Y2GaAl in Fm-3m / DFT-HSE06 / elastic stiffness constant C44 64.82 GPa / polycrystalline Poisson's ratio ν (Hill average) 0.253 / longitudinal wave speed cL in a polycrystal 4.835 km s⁻¹ / polycrystalline transverse sound velocity 2.780 km s⁻¹ / Debye temperature ΘD from the average sound velocity 323.0 K